Calculated properties

With SevenNet-0 (machine-learned potential), we obtain for K2NbVS4 (space group P-6m2) a formation enthalpy of -1.05 eV atom⁻¹.